monoclinic hafnium dioxide, Y dopant on a Hf site neighboring a Nb dopant on a Hf site, charge -1, spin 1/2, about C1 symmetry, nucleus: Nb with 7 O at 2.00 to 2.26 Å, part of the defect and with the most spin by r2SCAN on HSE06 geometries (remark: transition-metal guests' couplings missed their lab check; much of the isotropic part may be the PAW potential's error; the PAW potential put a test molecule's isotropic part far off; the orbital term is left out, and may be large; in a test radical the isotropic part was over 25% off the all-electron value) => ⁹³Nb isotropic hyperfine coupling constant -269 MHz